First-principles data

Within r2SCAN+rVV10, bilayer Bi3Se4 (remark: this method failed a lab check: work of separation) is found to have an energy per unit area required to separate the layers of 0.312 J/m^2.
tetragonal YSi2(001) on a rhombohedral MoS2(0001) substrate was studied in r2SCAN+rVV10 (remark: this method failed a lab check: work of separation), where its work per unit area to separate the interface into two free surfaces equals 0.350 J/m^2.
SrF2(110) on a Sr3Sn2O7(100) substrate was studied in r2SCAN+rVV10, where its work per unit area to separate the interface into two free surfaces equals 0.725 J/m^2, its minimum atom–atom distance between film and substrate equals 2.45 Å and its interface dipole equals 0.0149 eV.
InP(110) on a Ge(110) substrate was studied in r2SCAN+rVV10, where its work per unit area to separate the interface into two free surfaces equals 2.09 J/m^2, its minimum atom–atom distance between film and substrate equals 2.35 Å and its interface dipole equals -0.139 eV.
Within r2SCAN+rVV10, Ti3AlN(110) on a TlBiS2(10-14) substrate (remark: this method failed a lab check: work of separation) is found to have a work per unit area to separate the interface into two free surfaces of 3.28 J/m^2.
ScPt(110) on a Tm2O2S(0001) substrate was studied in r2SCAN+rVV10 (remark: this method failed a lab check: work of separation), where its work per unit area to separate the interface into two free surfaces equals 1.60 J/m^2.
Within r2SCAN+rVV10, RbF(100) on a TbN(100) substrate is found to have a work per unit area to separate the interface into two free surfaces of 0.361 J/m^2, a minimum atom–atom distance between film and substrate of 2.44 Å and an interface dipole of -2.19 eV.
Within r2SCAN+rVV10, Al(111) on an AgAlTe2(110) substrate (remark: this method failed a lab check: work of separation) is found to have a work per unit area to separate the interface into two free surfaces of 0.629 J/m^2.
Ca2PI(10-14) on a BaSiF6(11-20) substrate was studied in r2SCAN+rVV10, where its work per unit area to separate the interface into two free surfaces equals 0.396 J/m^2, its minimum atom–atom distance between film and substrate equals 2.37 Å and its interface dipole equals 0.146 eV.
Ar(110) on a HfO2(011) [Pbca] substrate, fit 2 was studied in r2SCAN+rVV10, where its work per unit area to separate the interface into two free surfaces equals 0.190 J/m^2, its minimum atom–atom distance between film and substrate equals 2.97 Å and its interface dipole equals -0.599 eV.
FeCo(110) on a NiO(100) substrate was studied in r2SCAN+rVV10 (remark: this method failed a lab check: work of separation), where its work per unit area to separate the interface into two free surfaces equals 2.26 J/m^2.
Within r2SCAN+rVV10, Nd2O2S(01-11) on an AlGaAs2(100) [zincblende (110)] substrate, fit 2 is found to have a work per unit area to separate the interface into two free surfaces of 1.06 J/m^2, a minimum atom–atom distance between film and substrate of 1.82 Å and an interface dipole of -1.97 eV.
YScO3(001) on a trigonal Si3N4(10-10) substrate was studied in r2SCAN+rVV10, where its work per unit area to separate the interface into two free surfaces equals 4.17 J/m^2, its minimum atom–atom distance between film and substrate equals 1.67 Å and its interface dipole equals -3.42 eV.
Fm-3m BaF2(110) on Fm-3m Cs2GeF6(110) was studied in r2SCAN+rVV10, where its work per unit area to separate the interface into two free surfaces equals 0.372 J/m^2, its minimum atom–atom distance between film and substrate equals 2.66 Å and its interface dipole equals -0.931 eV.
CuAl2(110) on a SiC(110) [F-43m] substrate was studied in r2SCAN+rVV10 (remark: this method failed a lab check: work of separation), where its work per unit area to separate the interface into two free surfaces equals 2.65 J/m^2.
Within r2SCAN+rVV10, Sb(0001) on a NiAl(110) substrate is found to have a work per unit area to separate the interface into two free surfaces of 1.04 J/m^2, a minimum atom–atom distance between film and substrate of 2.46 Å and a contact potential of -0.641 eV.